Calculated properties

Within HISS, H_i near the Al₂O₃/GaN(0001) interface (2.0 Å into the amorphous Al2O3 from interface 2, the N face, (000-1), of GaN against Al2O3, bonded to 1 O at charge +1, bonded to 2 Al at charge -1, Fermi level at the VBM of GaN, against H2 molecules) (remark: one site in one model; not checked against measurements) is found to have a formation energy (charge +1) of -2.08 eV and a formation energy (charge 0) of 2.56 eV.